Calculated properties

Within HSE06+BSE, rhombohedral ordered Sr0.5Ca0.5Se0.5Te0.5 [R3m] is found to have a BSE refractive index at 589 nm of 2.727.
Within DFT-r2SCAN, Cu2SiS2Se [Imm2] is found to have an atomic volume of 18.5 Å³ per atom.
Within DFT (LDA), CaI2 [R-3m] is found to have an atomic volume of 37.4 Å³ per atom.
Within SevenNet-l3i5 (machine-learned potential), orthorhombic NbVMo4 [Cmmm] is found to have a lowest q = 0 optical phonon frequency ν_opt (minus sign if imaginary) of 103.5 cm-1.
Within DFT-PBEsol, trigonal YAgSe2 [P3m1] is found to have a calculated minimum direct band gap of 1.515 eV.
Within DFT-r2SCAN, monoclinic ordered Hf0.5Ti0.5TaN [Pm] is found to have a ΔEf of -1.23 eV atom⁻¹.
orthorhombic BaSrCoPdN [Imma] was studied in DFT-r2SCAN, where its ΔEf equals -0.46 eV atom⁻¹.
Within DFT-r2SCAN, chalcopyrite MgSiN2 (ε_biax = +3% in the (001) plane) is found to have an E_strain of 9.756 meV/atom and a mean in-plane normal stress in the tension-positive convention of 5.012 GPa.
Within DFT-HSE06, PtAu2Cu9 [P-3m1] is found to have an atomic volume of 13.2 Å³ per atom.
AlGe [Cmc21] was studied in DFT-r2SCAN, where its a-axis lattice constant equals 3.007 Å, its lattice parameter b equals 7.941 Å, its c lattice constant equals 7.232 Å, its mass per unit volume equals 3.832 g/cm^3 and its mean NN distance equals 2.484 Å.
La2MnCoSi6 [Amm2] was studied in DFT (LDA), where its N(E) within ~0.4 eV of EF equals 0.437 states/eV per atom.
Within PBEsol+SOC, tetragonal Pd2PtAl [P4/mmm] is found to have a N(E) within ~0.2 eV of EF of 0.584 states/eV per atom and a mean Fermi velocity ⟨vF⟩ of 5.081 10⁵ m/s.
Within evGW0@r²SCAN, orthorhombic ordered In0.75Ga0.25P0.75As0.25 [Amm2] ((001) in-plane biaxial strain of +3%, no out-of-plane cell relaxation) is found to have a calculated bandgap energy of 0.83 eV.
Within AM05, LaNi2Ga [R-3m] is found to have an atomic volume of 17.7 Å³ per atom.
cubic Mn4Co4BiSb3 [P-43m] was studied in DFT-r2SCAN (remark: doubtful), where its ΔEf equals -0.08 eV atom⁻¹.
Within Stillinger-Weber (force field), trigonal ordered Cd0.875Zn0.125Se [P3m1] is found to have a bulk modulus K of 55 GPa.
tetragonal Hg4Ag3 [I4/mmm] was studied in DFT-HSE06, where its atomic volume equals 20.6 Å³ per atom.
Within DFT-PBEsol, tetragonal BaInAu2Zn [I-4m2] is found to have a single-crystal elastic constant C33 of 88.91 GPa, a single-crystal elastic constant C44 of 25.03 GPa, a free-carrier plasma energy averaged over all directions of 5.173 eV, a Drude ħω_p (ab-plane component) of 5.616 eV, an intraband plasma frequency ωp (E ∥ c) of 4.148 eV and an orientation-averaged ρλ product of 13.55 10⁻¹⁶ Ω m².
monoclinic Rb2BiSbO4 [C2] (under uniaxial strain of +1.5% in the [100] direction) was studied in vdW-DF-cx (remark: doubtful: it relaxed to a cell whose proportions differ from the given one's by over 8%), where its E_strain equals 0.642 meV/atom and its σ_uniaxial (tensile > 0) equals 0.660 GPa.
monoclinic Sn2MnTe4 [C2/m] was studied in DFT-r2SCAN, where its magnetization M equals 0.57 μ_B/atom.
trigonal LiFeF6 [P312] (constrained to the LiRuF6 lattice) was studied in PBEsol+U, where its highest spin moment of any atom equals 2.699 μ_B.
Within PET-OMat-S+D3(BJ) (machine-learned potential), trigonal In2GaN3 [P-3m1] (under uniaxial strain of +1.5% in the [0001] direction) is found to have an E_strain of 2.796 meV/atom and a σ_uniaxial (tensile > 0) of 5.082 GPa.
Within PBEsol+D3(BJ), orthorhombic BaAl2S2Se2 [Cccm] is found to have a ΔEf of -1.48 eV atom⁻¹.
Within AM05, CoFe3Cu [P2/m] (remark: doubtful: it includes the strain energy of another functional's geometry) is found to have a ΔEf of 0.12 eV atom⁻¹.